DFT results

At the one-shot HSE06 on r²SCAN+rVV10 orbitals and geometries level, a slab model of the orthorhombic Pca21 ZrO₂ (011) surface (free-standing, 8 cation layers) (c as polar axis, both surfaces N-substituted, each with 1 × 2 N replacing 1 × 3 O per 38 Å²) (remark: not checked against measurements; includes the effect of the field from its faces' net charge; the bare film is only metastable) shows an oxygen-to-nitrogen exchange reaction energy of the bare film with NH₃, evolving H₂O, per 3 O replaced by 2 N (negative when favoured) of 3.667 eV.
According to r²SCAN on r²SCAN+rVV10 geometries, a free-standing (011) film of 12 cation layers cut from polar orthorhombic (Pca21) HfO2 (polar axis c, with 1 × (F⁻ added on the positive face and O replaced by F on the negative face) per 37 Å² cell) (remark: not checked against measurements; the bare film is only metastable) has an energy change relative to the clean slab per surface charge pair added, with HF uptake and H₂O release (negative if favourable) of -4.751 eV.
According to LDA on r²SCAN+rVV10 geometries, a vacuum-separated Hf₀.₅Zr₀.₅O₂ (101) slab containing 5 cation planes and constructed from the tetragonal structure (space group P42/nmc) (orientation referred to a 3.6 × 3.6 × 5.2 Å cell, alternate Hf and Zr planes, 1 replacements of 3 O by 2 N on each surface per 45 Å² cell) (remark: not checked against measurements; the bare film is only metastable; it may have no barrier to the lower form; only metastable) has an oxygen-to-nitrogen exchange reaction energy of the bare film with NH₃, evolving H₂O, per 3 O replaced by 2 N (negative when favoured) of 5.014 eV.